Pb5SSe4 [Immm] / DFT-PBE / K_0: 48 GPa
zinc-blende AlP [F-43m], gallium dopant on an aluminum site (Ga_Al), 1 out of 16 / DFT (r2SCAN) (remark: doubtful: it includes the strain energy of another functional's geometry) / energy of substitution: 0.48 eV
RhSn(001) surface [P2_13], slab thickness = 7.6 Å / MACE-MPA-0 (machine-learned potential) / surface formation energy: 0.92 J m-2
Bi2GeSe2Te2 [R3m] / LDA (VWN) (remark: doubtful: the gap is so narrow that the bands may be crossed or inverted) / calculated minimum vertical band gap: 0.083 eV